{"compound": "CdPb₃Se₈Zn₄", "space_group": "P3m1", "method": "vdW-DF3-opt1", "remark": "doubtful: it includes the strain energy of another functional's geometry", "heat of formation [eV atom⁻¹]": -0.50}
{"compound": "CO₂ (carbon dioxide)", "space_group": "P4₂/mnm", "method": "DFT (LDA)", "heat of formation [eV atom⁻¹]": -0.34}
{"compound": "BaCd₄GeSi₂", "space_group": "P4/mmm", "method": "SevenNet-0 (machine-learned potential)", "heat of formation [eV atom⁻¹]": -0.18}
{"compound": "cubic antiperovskite Ca₃GeO", "space_group": "Pm3̄m", "method": "RPA@r²SCAN", "heat of formation [eV atom⁻¹]": -1.67}
{"compound": "Mo₂S₂Se₄W", "space_group": "P3m1", "method": "DFT (LDA)", "remark": "doubtful: it includes the strain energy of another functional's geometry", "heat of formation [eV atom⁻¹]": -0.81}
{"compound": "Fe₂NiPt", "space_group": "P4/mmm", "method": "RPA@PBEsol", "remark": "doubtful: it includes the strain energy of another functional's geometry", "heat of formation [eV atom⁻¹]": -0.23}
{"compound": "Cd₃Se₅TeZn₃", "space_group": "P3m1", "method": "BLYP", "remark": "doubtful: it includes the strain energy of another functional's geometry", "heat of formation [eV atom⁻¹]": -0.64}
{"compound": "C₃N₃Nb₂W₄", "space_group": "P3m1", "method": "DFT-r2SCAN", "heat of formation [eV atom⁻¹]": -0.46}
{"compound": "Co₂Ge₃La₂PbSi₂", "space_group": "Ima2", "method": "DFT-r2SCAN", "heat of formation [eV atom⁻¹]": -0.48}
{"compound": "Co₃Ir₂Rh", "space_group": "Pmm2", "method": "MACE-MPA-0 (machine-learned potential)", "heat of formation [eV atom⁻¹]": 0.06}
{"compound": "Al₅Cu₆Ta", "space_group": "Cmmm", "method": "DFT (LDA)", "remark": "doubtful: it includes the strain energy of another functional's geometry", "heat of formation [eV atom⁻¹]": -0.14}
{"compound": "AuLi₃S₂", "space_group": "R32", "method": "DFT-r2SCAN", "heat of formation [eV atom⁻¹]": -0.98}
{"compound": "As₂F₂OSr₂Ti₂", "space_group": "I4/mmm", "method": "TPSS", "remark": "doubtful: it includes the strain energy of another functional's geometry", "heat of formation [eV atom⁻¹]": -2.44}
{"compound": "Al₂OTi₆", "space_group": "P3̄m1", "method": "DFT-r2SCAN", "heat of formation [eV atom⁻¹]": -0.94}
{"compound": "Au₃BiInSn", "space_group": "R3", "method": "DFT-r2SCAN", "heat of formation [eV atom⁻¹]": -0.04}
{"compound": "OSn₅Te₄", "space_group": "R3̄m", "method": "DFT-PBEsol", "heat of formation [eV atom⁻¹]": -0.34}
{"compound": "sinoite (disilicon dinitride oxide)", "expt.": "formation enthalpy -925 kJ/mol, or -1.917 eV/atom (sinoite, 298.15 K)", "method": "DFT-PBEsol", "heat of formation [eV atom⁻¹]": -1.77}
{"compound": "Al₂Cu₂GeO₆", "space_group": "C2/m", "method": "DFT-r2SCAN", "remark": "doubtful: it includes the strain energy of another functional's geometry", "heat of formation [eV atom⁻¹]": -2.12}
{"compound": "HfNaO₅P", "space_group": "C2/c", "method": "DFT-HSE06", "remark": "doubtful: two programs disagree under PBEsol", "heat of formation [eV atom⁻¹]": -2.94}
{"compound": "HfO₃Zn", "space_group": "R3c", "method": "DFT-r2SCAN", "heat of formation [eV atom⁻¹]": -2.96}
{"compound": "Cu₆Ti₅W", "space_group": "Cmmm", "method": "PET-OMat-S (machine-learned potential)", "heat of formation [eV atom⁻¹]": 0.03}
{"compound": "Hf3Pt2CoAl3", "space_group": "P-62m", "method": "optB88-vdW", "heat of formation [eV atom⁻¹]": -0.91}
{"compound": "Co2Ge3", "space_group": "C2/c", "method": "PET-OMat-S (machine-learned potential)", "heat of formation [eV atom⁻¹]": -0.14}
{"compound": "NaS₂Tl₃", "space_group": "P4̄m2", "method": "DFT-PBEsol", "heat of formation [eV atom⁻¹]": -0.37}
{"compound": "NbSn2S6", "space_group": "P-31m", "method": "DFT-HSE06", "remark": "doubtful: it includes the strain energy of another functional's geometry", "heat of formation [eV atom⁻¹]": -0.56}
{"compound": "NiPt₃Te₈", "space_group": "R3̄m", "method": "r²SCAN+rVV10", "remark": "doubtful: it includes the strain energy of another functional's geometry", "heat of formation [eV atom⁻¹]": -0.35}
{"compound": "CdGa₂", "space_group": "I4/mmm", "method": "DFT (LDA)", "heat of formation [eV atom⁻¹]": 0.09}
{"compound": "wurtzite mercury(II) selenide", "expt.": "HgSe (sphalerite, F-43m): formation enthalpy -58.6 kJ/mol", "method": "DFT-PBEsol", "heat of formation [eV atom⁻¹]": -0.20}
{"compound": "Tl2TeCl4Br2", "space_group": "I4/mmm", "method": "DFT-HSE06", "heat of formation [eV atom⁻¹]": -0.79}
{"compound": "BaS₄SrTi", "space_group": "P2₁/m", "method": "MS1", "remark": "doubtful: it includes the strain energy of another functional's geometry", "heat of formation [eV atom⁻¹]": -1.95}
{"compound": "AlNi₃RuTi₃", "space_group": "R3m", "method": "SevenNet-0 (machine-learned potential)", "heat of formation [eV atom⁻¹]": -0.50}
{"compound": "Lu2Cu2SrPbS6", "space_group": "Amm2", "method": "MS-PBEl", "remark": "doubtful: it includes the strain energy of another functional's geometry", "heat of formation [eV atom⁻¹]": -1.35}